Simulation summary

At the MACE-MPA-0 (machine-learned potential) level, Hg4ZnSe5 in R3m shows a volume of 29.5 Å³ per atom.
At the rigid-ion Morse (force field) level, MgZnO2 in C2 shows a volume of 11.9 Å³ per atom.
According to optB88-vdW, MoRuN2 in R-3m has a volume of 10.1 Å³ per atom.
According to GFN1-xTB (tight binding), SiGe2C in P-4m2 has a volume of 18.0 Å³ per atom.